{"formula": "Sc4AsN3", "sg": "Pm-3m, #221", "xc": "DFT (LDA)", "remark": "doubtful: it includes the strain energy of another functional's geometry", "energy of mixing from ScN and ScAs in the Fm-3m structure [meV/atom]": 498.9}